DFT results

Q: What does PBEsol give for SnZn2GeO6 (R3) (uniaxial [0001] strain of -1.5%)?
A: The cell parameter a is 5.180 Å, the lattice constant c is 13.38 Å, the crystal density is 6.699 g/cm3, the mean nearest-neighbour (NN) spacing is 1.940 Å, the minimum first-shell coordination distance d_min of Ge is 1.890 Å and the longest Ge bond length in the first coordination shell is 1.944 Å.

Q: What does PBE give for a sheet of In5GaTe2Se4 (+3% biaxial strain in its plane)?
A: The orientationally averaged effective hole mass (harmonic average) is 2.671 m0.